First-principles data

r²SCAN with half a core hole predicts that an O atom (neighbours Zn at 1.95 Å (which has 4 O), Zn at 2.18 Å (5 O), Zn at 2.21 Å (5 O), In at 2.29 Å (6 O)) in In-Ga-Zn oxide (amorphous, 5:1:6 metal atomic ratio) (melt-quench model no. 5, without defects, 1 eV smearing, energy calibration from the experimental ZnO peak position) (remark: such values missed their lab check; a learned potential made the glass) has an onset of the O K-edge absorption (where the cross-section reaches 0.25 Mb) of 531.20 eV, a centroid of the O K-edge absorption (over 528 to 548 eV) of 538.09 eV, a peak energy of the O K-edge absorption (1st of 4 peaks) of 534.9 eV, a peak energy of the O K-edge absorption (2nd of 4 peaks) of 536.9 eV, a peak energy of the O K-edge absorption (3rd of 4 peaks) of 538.9 eV and a peak energy of the O K-edge absorption (4th of 4 peaks) of 544.0 eV.
r²SCAN with half a core hole predicts that an O atom (neighbours Ga at 1.83 Å (which has 4 O), Ga at 1.87 Å (5 O), Ga at 2.26 Å (6 O)) in amorphous In-Ga-Zn oxide (In:Ga:Zn = 1:4:1) (defect-free, quenched sample 8, 1 eV broadening, energy scale calibrated to ZnO's measured peak) (remark: such values missed their lab check; a learned potential made the glass) has an onset of the O K-edge absorption (where the cross-section reaches 0.25 Mb) of 532.46 eV, a centroid of the O K-edge absorption (over 528 to 548 eV) of 538.74 eV, a peak energy of the O K-edge absorption (1st of 2 peaks) of 535.3 eV and a peak energy of the O K-edge absorption (2nd of 2 peaks) of 545.0 eV.